r2SCAN meta-GGA predicts that the (114) surface of YAuIn2 [I4/mmm] has a WF of 3.91 eV.
r2SCAN meta-GGA predicts that a (010)-oriented HfZr2C2 surface [C2/m, no. 12] has a WF of 2.99 eV.
r2SCAN meta-GGA predicts that a (001)-oriented GdCo4B4 surface [P4_2/nmc, no. 137] has a WF of 3.19 eV.
DFT (PBEsol) gives a (102)-oriented Y4Sb3Te surface [Pmmm, no. 47] a WF of 3.66 eV.
r²SCAN+rVV10 gives the (010) surface of LiSn2Te3 [Immm] a WF of 4.71 eV.
r2SCAN meta-GGA gives a (201)-oriented Hf2Ti3C4 surface [C2/m, no. 12] a WF of 3.53 eV.
r2SCAN meta-GGA gives a (21-30)-oriented Hf3Ti2Al3 surface [P6_3/mcm, no. 193] a WF of 4.18 eV.
r²SCAN+rVV10 gives a (10-11)-oriented Sc2BiSe surface [P6_3/mmc, no. 194] a WF of 4.13 eV.